DFT results

We ran DFT (PBE) on PdNiGe2 (#31) (-1.6% biaxial strain in the (010) plane) and found that its mean atomic volume is 15 Å3/atom. We ran SevenNet-l3i5 (machine-learned potential) on LaYAl2O6 (#6) and found that its mean atomic volume is 13 Å3/atom. When aluminum orthotantalate (AlTaO4) (#36) (-3% uniaxial strain along [001]) is calculated with DFT (PBE), the ΔE vs. the undeformed cell is 3.863 meV atom⁻¹ and the uniaxial stress (+ tensile, − compressive) is -3.457 GPa. We ran DFT (PBEsol) on TiGe2O6 (#5) (on the lattice of TiSi2O6) and found that its lowest zone-centre optic mode frequency (negative when imaginary) is 94.89 cm⁻¹, its mean clamped-ion dielectric constant is 3.324 and its polarization-averaged long-wavelength refractive index is 1.823. When BaSrHfTiO6 (#25) is calculated with hybrid DFT (HSE06), the calculated band-gap energy is 4.0 eV. When β-Zr2N2S (+2.25% shear strain between [1-100] and [11-20]) is calculated with DFT (r2SCAN) (remark: without LO-TO splitting), the highest optical phonon frequency at Γ is 647 cm⁻¹. When a 2D slab of TiSnSe4 (-0.75% biaxial strain in its plane) is calculated with PET-OMat-S (machine-learned potential) (remark: without LO-TO splitting), the highest optical phonon frequency at Γ is 272 cm⁻¹. We ran DFT (LDA) on ε-elemental iron (+2.25% biaxial strain in the (10-10) plane, other dimensions held) (remark: doubtful) and found that its mean density of states in a window of roughly ±0.2 eV centred on EF is 1.353 states/eV per atom and its avg. Fermi velocity vF is 3.449 10⁵ m/s.